Relaxed structures from a DFT study of the aqueous cleavage of the Si-Ge bond of Si(GeH3)(OH)2-GeH3 (a cluster model of SiGe) by OH⁻; 4 further explicit waters

They can include metastable forms and fragments. Learned potentials proposed many of the starting structures.

The reactants' complex (2 Ge, 17 H, 7 O and 1 Si atoms, charge -1, singlet), relaxed in B3LYP-D4 in a continuum of water:
27
pbc="F F F"
O 0.747 -0.314 -0.554
Si -0.174 1 -0.464
O -1.734 0.755 -0.994
Ge -0.279 1.806 1.813
Ge 0.667 2.774 -1.853
O -2.604 -1.751 -0.342
O -1.663 -1.905 2.27
O 0.986 -1.739 1.64
O -0.285 -2.481 -1.688
O 3.156 -0.143 -1.682
H 0.939 -1.172 0.808
H -2.141 -0.114 -0.732
H -0.683 3.302 1.89
H 1.079 1.694 2.551
H -1.311 1.052 2.691
H -0.188 4.063 -1.784
H 2.103 3.181 -1.436
H 0.743 2.372 -3.347
H -2.331 -1.834 0.603
H -1.882 -1.049 2.672
H -0.687 -1.846 2.093
H -1.855 -2.155 -0.84
H 1.471 -1.202 2.284
H 0.151 -1.671 -1.287
H 0.184 -3.237 -1.305
H 3.337 0.806 -1.754
H 2.253 -0.192 -1.254

The products' complex (2 Ge, 17 H, 7 O and 1 Si atoms, charge -1, singlet), relaxed in B3LYP-D4 in a continuum of water:
27
pbc="F F F"
O 0.039 2.006 1.037
Si -0.34 1.15 -0.332
O -0.557 -0.413 -0.106
Ge -2.331 2.106 -1.277
Ge 2.657 -1.398 1.21
O -1.192 1.09 3.313
O 0.93 1.535 -1.329
O 1.155 -0.169 -3.476
O -1.137 -1.395 2.226
O 0.299 -2.158 -1.832
H -0.436 1.742 1.864
H -1.22 0.143 3.013
H -2.245 3.632 -1.545
H -3.578 1.916 -0.372
H -2.714 1.469 -2.639
H 1.659 -2.567 1.25
H 4.006 -1.871 1.788
H 2.126 -0.231 2.057
H -2.12 1.358 3.394
H 1.016 0.984 -2.145
H 2.865 -0.941 -0.243
H 0.85 -0.966 -2.966
H 0.473 -0.024 -4.149
H -0.347 -1.878 2.515
H -0.898 -1.036 1.307
H -0.03 -1.499 -1.133
H 1.069 -2.585 -1.428

An intermediate (2 Ge, 17 H, 7 O and 1 Si atoms, charge -1, singlet), relaxed in B3LYP-D4 in a continuum of water:
27
pbc="F F F"
O 0.472 1.549 0.839
Si 0.752 -0.186 0.676
O 1.439 0.041 -0.87
Ge 2.215 -0.224 2.611
Ge 0.953 -2.754 0.496
O -0.918 -0.474 0.827
O -2.126 2.291 0.531
O -2.249 -1.304 -1.434
O 0.335 1.807 -2.645
O -2.374 1.406 -2.122
H 1.267 2.097 0.789
H 1.726 -0.767 -1.321
H 2.982 1.099 2.898
H 1.406 -0.515 3.905
H 3.295 -1.338 2.555
H 2.359 -3.343 0.109
H 0.688 -3.477 1.863
H 0.004 -3.553 -0.468
H -1.454 0.333 0.958
H -2.288 2.035 -0.407
H -1.146 2.227 0.624
H -1.775 -1.122 -0.586
H -3.076 -1.735 -1.174
H 0.76 1.199 -1.99
H 0.593 2.697 -2.36
H -2.409 0.439 -1.941
H -1.432 1.572 -2.36

An intermediate (2 Ge, 17 H, 7 O and 1 Si atoms, charge -1, singlet), relaxed in B3LYP-D4 in a continuum of water:
27
pbc="F F F"
O -0.398 0.558 1.314
Si 0.703 1.161 0.235
O 2.236 0.71 0.572
Ge 0.529 3.53 0.369
Ge -0.319 -2.749 1.44
O 2.97 -1.831 0.087
O 0.352 0.602 -1.284
O -2.211 0.977 -1.996
O 1.088 -1.995 -1.927
O -3.031 1.146 0.617
H -0.432 -0.447 1.426
H 2.529 -0.233 0.419
H 1.494 4.219 -0.618
H -0.904 3.983 0.017
H 0.851 4.048 1.786
H 1.158 -3.324 1.705
H -1.058 -3.941 2.206
H -0.446 -3.433 -0.009
H 2.541 -2.372 0.775
H 0.785 -1.072 -1.757
H -0.583 0.744 -1.604
H -2.351 1.838 -2.42
H -2.62 1.062 -1.098
H 2.388 -1.966 -0.702
H 0.466 -2.547 -1.418
H -3.6 0.411 0.893
H -2.138 0.923 0.97
